Simulation summary

Ca₂P in I4₁/amd, tetragonal / GAM / calculated E_gap 0.00 eV
LiBaP in P6̄m2, hexagonal / r2SCAN meta-GGA / cell volume per atom 25.4 Å^3/atom
CdAl4As4S in R3m / r2SCAN meta-GGA / hole effective mass (harmonic mean over directions) 0.328 m_0 / G_VRH 38.10 GPa / polycrystalline Young's modulus (Hill) 97.29 GPa / C11 131.0 GPa / C12 45.51 GPa
anti-ThCr2Si2-type Gd₂BiO₂, -2% isotropic strain within the (001) plane / DFT (PBEsol) / density of states within about 0.2 eV of the Fermi energy 0.135 states/eV per atom / spin polarisation of the electronic states near the Fermi level -11.96 % / largest local magnetic moment (spin contribution) 6.823 μ_B / strain-induced change in total energy 9.103 meV/atom / mean in-plane stress σ∥ (positive = tensile) -3.711 GPa
Rb2SrIn in P4/mmm, on the lattice of Ba2SrIn / PBEsol+D3(BJ)+SOC (remark: doubtful) / density of states within about 0.2 eV of the Fermi energy 1.157 states/eV per atom / mean Fermi velocity ⟨vF⟩ 2.467 10⁵ m/s
Pt₂Cu in C2/c, monoclinic, cell parameters taken from Al₂Cu / HSE12 / calculated E_gap 0.00 eV
Ta₂PtGa₃ in R3̄m, rhombohedral, cell parameters taken from Ta₂PtCu₃ / HISS / density of states within about 0.2 eV of the Fermi energy 0.256 states/eV per atom
Hg₅S₃Te₂ in I4̄m2, tetragonal / DFT-LDA / calculated E_gap 0.00 eV
rock-salt SrO in Fm3̄m, cubic, P = 16 GPa / DFT (PBEsol) / effective mass of electrons 0.46 m_0; vs experiment: SrO (Fm-3m) at ambient pressure: electron mass = 0.77 m_e (polaron, Hall mobility)
Mg₃Pd₆Ag₂Au in C2/m, monoclinic, (001) biaxial strain, ε∥ = +1.6%, ε⊥ = 0 / DFT (PBEsol) / density of states within about 0.4 eV of the Fermi energy 0.423 states/eV per atom / strain-induced change in total energy 7.564 meV/atom / mean in-plane stress σ∥ (positive = tensile) 4.694 GPa
SrPAs in Cmcm, orthorhombic / PET-OMat-S (machine-learned potential) (remark: without LO-TO splitting) / maximum zone-center phonon frequency (no LO-TO splitting) 236 1/cm
VSnS2Se2 in P-3m1, -1% biaxial strain in the (0001) plane / rVV10 / lattice constant a 3.583 Å / c-axis lattice parameter 11.98 Å / crystallographic density Dx 4.883 g/cc / mean NN distance 2.569 Å / distance from sulfur to the closest atom in its first coordination shell 2.582 Å / longest S bond length in the first coordination shell 2.582 Å
Cu₈Ga in I4/mmm, tetragonal / PET-OMat-S (machine-learned potential) / C44 68.49 GPa / Hill-averaged Poisson ratio 0.348 / vL (polycrystal) 4.707 km s⁻¹ / transverse wave speed cT in a polycrystalline solid 2.270 km s⁻¹ / elastic Debye temperature θD 330.5 K
Ca₂Al₄Se₃S₅ in P1, triclinic / r2SCAN meta-GGA / crystallographic density Dx 2.975 g/cc / mean NN distance 2.394 Å / lattice constant a 6.016 Å / lattice parameter b 6.040 Å / c-axis lattice parameter 10.37 Å / average nearest-neighbor distance around Se (CN = 2) 2.393 Å
SrSiN₂ in Cmce, orthorhombic / MS-PBEl / hole effective mass (harmonic mean over directions) 0.861 m_0
Heusler TiCo₂Al in Fm3̄m, cubic, (001) biaxial strain, ε∥ = +3.6%, ε⊥ = 0 / DFT (PBEsol) (remark: without LO-TO splitting) / maximum zone-center phonon frequency (no LO-TO splitting) 331 1/cm
Ca₂GeTe₃ in P3̄m1, trigonal / DFT (PBEsol) / ΔEf -1.08 eV per atom
Tl₂Li₃I₅ in C2/m, monoclinic / revPBE0 / calculated E_gap 4.46 eV
Tl₂SCl₄IBr in I4mm, tetragonal, cell parameters taken from Cs₂SCl₄IBr / evGW@r2SCAN / calculated minimum vertical band gap 3.990 eV
Sr₃Ca₃PbS₈ in R3̄m, rhombohedral / DFT (PBEsol) / ΔEf -1.76 eV per atom
Cu3PSe4 in P-43m / PET-OMat-S (machine-learned potential) / vL (polycrystal) 4.395 km s⁻¹ / transverse wave speed cT in a polycrystalline solid 2.291 km s⁻¹ / elastic Debye temperature θD 276.1 K
LaAg2GeSi in I4mm, +2.4% biaxial strain in the (001) plane, other dimensions held / DFT (PBEsol) (remark: without LO-TO splitting) / maximum zone-center phonon frequency (no LO-TO splitting) 334 1/cm
CdHgZnS3 in P3m1 / DFT (PBEsol) / ΔEf -0.51 eV per atom
MnGa in Pm3̄m, cubic / HISS (remark: without LO-TO splitting) / maximum zone-center phonon frequency (no LO-TO splitting) 174 1/cm